1. orthorhombic Sn2CuAu (space group Pnnm), +1% uniaxial strain along [001]: DFT-PBE maximum first-shell bond length around gold 2.873 Å, average transverse strain -0.358 %